Calculated properties

We ran r2SCAN on r2SCAN+rVV10 geometries on a Ta atom (in C12H29N3Ta; bonded to 3 N, and to 2 O of the surface) of the adsorbed product of the step O-H* + Ta(NtBu)(NEt2)3 → O-Ta(NtBu)(NEt2)2* + HNEt2 on hydroxylated hexagonal La2O3(0001) (10.0 OH/nm²) (coverage 0.83 per nm²) (remark: one of several forms of this termination; the surface is metastable, as it has a lower form; the product may have lower forms) and found that its Bader atomic charge q(Ta) in the electronic ground state is 2.56 e.
We ran r2SCAN on r2SCAN+rVV10 geometries on a surface Ta atom (bonded to 10 Ta, and to O and C of the adsorbate; 0.1 Å above the adsorbate-free surface's top heavy atom) beside intact adsorbed acetylacetone (enol) on bare Ta(110) (coverage 0.81 per nm²) and found that its Bader atomic charge q(Ta) in the electronic ground state is 0.35 e and its Ta Bader charge (core-hole state, incl. hole charge) is -0.36 e.
We ran r2SCAN meta-GGA on substitutional Ta on the Ti site in amorphous Ru50Ti50 (mean over sites) (remark: a learned potential made the glass) and found that its electrons lost by Ta according to Bader charge analysis is 0.97 e, its atoms-in-molecules (AIM) volume of Ta is 14.4 Å³, its Ta magmom is 0 μB and its dNN of Ta is 2.52 Å.
When cleavage through a sheet of Ta on Ti sites in the (100) plane of titanium(III) nitride (TiN) (Fm-3m) (2.79 Ta per nm² or 1 per 4 primitive cells of the plane, neutral cell, cut between atomic planes 2.12 Å apart, with Ti and N outermost on both sides, with Ta on the relaxed surface after cleaving) is calculated with r2SCAN meta-GGA, the QTAIM atomic charge q(Ta) is 2.12 e, the d_min(Ta-N) is 1.998 Å and the Ta height above the topmost host atom is -0.22 Å.
When Ta_Si in zirconium disilicide (ZrSi2) (Cmcm) (the lowest of the inequivalent sites) is calculated with r2SCAN meta-GGA, the QTAIM atomic charge q(Ta) is 0.38 e, the μ(Ta) is 0 μB, the relaxation volume is 8.7 Å³, the d_min(Ta-Si) is 2.68 Å and the d_min(Ta-Zr) is 2.78 Å.
When a surface Ta atom (bonded to 5 N, and to I of the adsorbate; 0.6 Å below the adsorbate-free surface's top heavy atom; one of 4 alike) beside reacted SiI4 (split into I2Si (on Ta) and 2 × I (on Ta)) on clean (100) facet of the cubic polymorph of TaN (distorted structure) (coverage 0.65 per nm²) is calculated with r2SCAN on r2SCAN+rVV10 geometries (remark: the thin slab distorts; the surface is metastable, as it has a lower form; other products may be lower), the Bader atomic charge q(Ta) in the electronic ground state is 1.88 e, the Ta Bader charge (core-hole state, incl. hole charge) is 1.36 e and the difference between the highest and lowest initial-state Ta 4f7/2 shifts of like atoms is 0.11 eV.
We ran r2SCAN on r2SCAN+rVV10 geometries on a Ta atom (bonded to 5 Cl, and to F of the surface) of intact adsorbed TaCl5 on β-Si3N4 (0001) surface holding 6.0 F atoms and 6.0 NH species per nm² (coverage 0.67 per nm²) (remark: less sure, as electrons probably drifted into a level that the hole pulls down) and found that its Ta Bader charge (core-hole state, incl. hole charge) is 2.24 e and its screening electrons gained by the adsorbate with the core hole (Bader count, which overstates charge transfer) is 0.15.
We ran r2SCAN meta-GGA on an added Ta atom in dinickel silicide (Ni2Si) (Pnma) (having taken the site of one Ni, which it pushed off) and found that its QTAIM atomic charge q(Ta) is 1.31 e, its μ(Ta) is 0 μB, its relaxation volume is 27.2 Å³, its d_min(Ta-Si) is 2.53 Å and its d_min(Ta-Ni) is 2.61 Å.